Simulation summary

1. Cd4Mg3Se2Te5 (P1), Hg dopant on a Cd site (HgCd) (site 1 of 4), 1-in-8 replacement: DFT (LDA) (remark: doubtful: it includes the strain energy of another functional's geometry) substitution energy 0.43 eV
2. NiRhMg2Sb2 (C2/c), Si dopant on a Sb site (SiSb), 1-in-8 replacement: DFT-r2SCAN substitution energy 0.16 eV
3. ordered MoS1.5Se0.5 (R3m), As dopant on a Se site (AsSe) (site 1 of 2), 1-in-6 replacement: DFT (LDA) (remark: doubtful: it includes the strain energy of another functional's geometry) substitution energy 1.40 eV
4. Bi2RuCaO8 (P2/m), N dopant on an O site (NO) (site 1 of 3), 1-in-16 replacement: SevenNet-0 (machine-learned potential) (remark: doubtful) substitution energy 4.21 eV
5. AgPt3 (P-6m2), Mg dopant on an Ag site (MgAg), 1-in-9 replacement: DFT-r2SCAN substitution energy -1.70 eV
6. Cu2PS4 (I-42m), Sb dopant on a P site (SbP), 1-in-8 replacement: DFT (LDA) (remark: doubtful: it includes the strain energy of another functional's geometry) substitution energy 1.24 eV
7. TiTa2Si2C5 (P3m1), N dopant on a C site (NC) (next to 4 Si), 1-in-15 replacement: r2SCAN+SOC substitution energy -0.94 eV
8. Mg2SiO4 (P-3m1), As dopant on a Si site (AsSi), 1-in-6 replacement: DFT-HSE06 substitution energy 6.80 eV
9. PdK2F3Cl (Amm2), Ag dopant on a Pd site (AgPd), 1-in-4 replacement: DFT-PBEsol substitution energy 0.65 eV
10. ZrHf4N4 (I4/m), Na dopant on a Hf site (NaHf), 1-in-16 replacement: DFT-PBEsol substitution energy 2.69 eV
11. Rh4CuZnGa2 (P4/mmm), Pb substituting for Ga (site 2 of 2), 1 in 8: DFT-PBEsol substitution energy 1.83 eV
12. Al2Ga5P4Sb3 (Cm), S dopant on a Sb site (SSb) (site 2 of 3), 1-in-9 replacement: r2SCAN+D3(BJ)-ATM (remark: doubtful) substitution energy -0.57 eV